Calculated properties

AlSnTaO6 (P321) by r2SCAN+rVV10 -> mass per unit volume 7.39 g/cm^3, energy relative to the most stable decomposition products 13 meV per atom, E_coh per atom 6.44 eV/atom
AlCr2TiN4 (P3m1) by r2SCAN -> mass per unit volume 5.01 g/cm^3, energy relative to the most stable decomposition products 110 meV per atom, E_coh per atom 5.52 eV/atom, DOS(EF) 0.26 per eV per atom
BaAlRhO4 (barium aluminum rhodium oxide) (P2/c, #13) by r2SCAN -> mass per unit volume 5.89 g/cm^3, energy relative to the most stable decomposition products 61 meV per atom, E_coh per atom 5.59 eV/atom
In3NbS6 (P1) by r2SCAN+rVV10 -> mass per unit volume 4.69 g/cm^3, energy relative to the most stable decomposition products 15 meV per atom, E_coh per atom 4.22 eV/atom
Ba2Ti2Te5 (barium titanium telluride) (I4/mmm, #139) by r2SCAN -> mass per unit volume 5.71 g/cm^3, energy relative to the most stable decomposition products 317 meV per atom, E_coh per atom 3.86 eV/atom, DOS(EF) 0.17 per eV per atom
Ti2SnO4 (titanium tin oxide) (I41/a, #88) by r2SCAN+U+rVV10 -> mass per unit volume 5.05 g/cm^3, energy relative to the most stable decomposition products 332 meV per atom
TiO(CO3) (Pbca) by r2SCAN+rVV10 -> mass per unit volume 3.35 g/cm^3, energy relative to the most stable decomposition products 31 meV per atom, E_coh per atom 6.35 eV/atom
Y2NiIr intermetallic (P21/m, #11) by r2SCAN -> mass per unit volume 8.54 g/cm^3, energy relative to the most stable decomposition products 6 meV per atom, E_coh per atom 5.67 eV/atom, DOS(EF) 0.51 per eV per atom
PbZr3O2 (P-4m2) by r2SCAN+rVV10 -> mass per unit volume 8.40 g/cm^3, energy relative to the most stable decomposition products 98 meV per atom, E_coh per atom 6.48 eV/atom, DOS(EF) 0.25 per eV per atom
MnScAlO4 (manganese scandium aluminum oxide) (R3m, #160) by r2SCAN+U -> mass per unit volume 4.06 g/cm^3, energy relative to the most stable decomposition products 45 meV per atom
YPtTiTe5 (yttrium platinum titanium telluride) (P4/nmm, #129) by r2SCAN+rVV10 -> mass per unit volume 7.61 g/cm^3, energy relative to the most stable decomposition products 306 meV per atom, E_coh per atom 4.16 eV/atom, DOS(EF) 0.33 per eV per atom
AlS (aluminum sulfide) (P63/mmc, #194) by r2SCAN -> mass per unit volume 2.16 g/cm^3, E_coh per atom 4.29 eV/atom
LiCdBi intermetallic (Pnma, #62) by r2SCAN+D4 -> mass per unit volume 7.17 g/cm^3, energy relative to the most stable decomposition products 61 meV per atom, DOS(EF) 0.04 per eV per atom
NbTc2 intermetallic (I4/mmm, #139) by r2SCAN -> mass per unit volume 10.30 g/cm^3, energy relative to the most stable decomposition products 158 meV per atom, E_coh per atom 6.43 eV/atom, DOS(EF) 0.82 per eV per atom
BaB5O4 (Pmn21) by PBEsol -> mass per unit volume 4.38 g/cm^3, energy relative to the most stable decomposition products 44 meV per atom
Ni2NbSi (nickel niobium silicide) (Pnma, #62) by r2SCAN -> mass per unit volume 7.79 g/cm^3, energy relative to the most stable decomposition products 99 meV per atom, E_coh per atom 5.64 eV/atom, DOS(EF) 0.76 per eV per atom
BiGeSe4 (P2/c) by r2SCAN+rVV10 -> mass per unit volume 5.80 g/cm^3, energy relative to the most stable decomposition products 30 meV per atom, E_coh per atom 3.21 eV/atom
Sb2O3 (C2/m), no spin by r2SCAN+rVV10 -> mass per unit volume 4.83 g/cm^3, E_coh per atom 4.19 eV/atom; vs measured: Sb2O3 (phase not stated): density 5.5 g/cm³, cohesive energy 4.14 eV per atom (heats of formation)
Ba2TiO4 (barium titanium oxide) (I4/mmm, #139) by r2SCAN -> mass per unit volume 5.99 g/cm^3, energy relative to the most stable decomposition products 15 meV per atom, E_coh per atom 6.15 eV/atom; vs measured: Ba2TiO4 (P21/c): density 5.3 g/cm³ (pycnometric)
CuCr2O4 (I41/amd) by r2SCAN+U -> mass per unit volume 5.39 g/cm^3, energy relative to the most stable decomposition products 5 meV per atom; vs measured: density 5.4 g/cm³ (tetragonal, 298 K)
Mn4Al3Si5 (manganese aluminum silicide) (C2, #5) by r2SCAN -> mass per unit volume 5.12 g/cm^3, energy relative to the most stable decomposition products 91 meV per atom, E_coh per atom 4.13 eV/atom
HoCdMnScO6 (P21, #4) by r2SCAN+U -> mass per unit volume 7.03 g/cm^3, energy relative to the most stable decomposition products 11 meV per atom
RhSiSb (P21/c) by r2SCAN+rVV10 -> mass per unit volume 7.72 g/cm^3, energy relative to the most stable decomposition products 179 meV per atom, E_coh per atom 4.88 eV/atom, DOS(EF) 0.38 per eV per atom
BiVSiO6 (P1, #1) by r2SCAN+rVV10 -> mass per unit volume 5.59 g/cm^3, energy relative to the most stable decomposition products 36 meV per atom, E_coh per atom 5.70 eV/atom